CoSi in P2₁3, point defect Hᵢ
functional: PBEsol
remark: not checked against measurements
formation energy relative to that of H's most stable site (extreme Co-rich limit, where a native defect costs no energy): 0.25 eV
formation energy relative to that of H's most stable site (extreme Si-rich limit, where a native defect costs no energy): 0.29 eV
formation energy relative to that of H's most stable site (chemical potentials midway between their two extremes): 0.00 eV

Ni2Al3 in P-3m1, interstitial H
functional: RPBE
remark: not checked against measurements
formation energy relative to that of H's most stable site (extreme Ni-rich limit, where a native defect costs no energy): 0.00 eV
formation energy relative to that of H's most stable site (extreme Al-rich limit, where a native defect costs no energy): 0.00 eV
formation energy relative to that of H's most stable site (chemical potentials midway between their two extremes): 0.00 eV

WSi₂ in I4/mmm, point defect Hᵢ
functional: r²SCAN
remark: not checked against measurements
formation energy relative to that of H's most stable site (extreme W-rich limit, where a native defect costs no energy): 1.48 eV
formation energy relative to that of H's most stable site (extreme Si-rich limit, where a native defect costs no energy): 0.77 eV
formation energy relative to that of H's most stable site (chemical potentials midway between their two extremes): 0.10 eV